Compound; Case; Method; Remark; Ground-state QTAIM charge of Cl [e]; Bader charge on Cl in the core-hole state, including the charge of the hole [e]; Number of electrons gained by the adsorbate on core-hole formation from Bader analysis, which overestimates the charge transfer
bare Co(0001) slab; "Cl atom (bonded to Mo, and to 2 Co of the surface; one of 2 alike) of intact adsorbed MoOCl4, surface coverage 1.19 nm⁻²"; r2SCAN on r2SCAN+rVV10 geometries; at best metastable, as a reacted form is lower; -0.54; -0.04; 0.71